Simulation summary

- Cd1 Pb3 S1 Te3 in R3m: HSE06 E$_{f}$ -0.5 eV atom⁻¹
- ordered Ta$_{0.5}$Nb$_{0.5}$N in Pmm2: r2SCAN (remark: doubtful: two programs disagree under PBEsol) E$_{f}$ -1.3 eV atom⁻¹
- Au2 Br6 La1 Rb1 in R3: r2SCAN E$_{f}$ -1.3 eV atom⁻¹
- In4Sb3Se in Pmm2: HSE06 E$_{f}$ -0.1 eV atom⁻¹
- Au1 Ga1 Zr1 in P6$_{3}$mc: HSE06 E$_{f}$ -0.7 eV atom⁻¹
- Au2 Ba3 Pt1 Sb3 in R32: HSE06 E$_{f}$ -1.1 eV atom⁻¹
- Cd1 Mg2 N2 in I4/mmm: PBEsol E$_{f}$ -0.4 eV atom⁻¹
- Ag2 Cd1 Pb1 S4 in I$\bar{4}$2m: PBEsol E$_{f}$ -0.2 eV atom⁻¹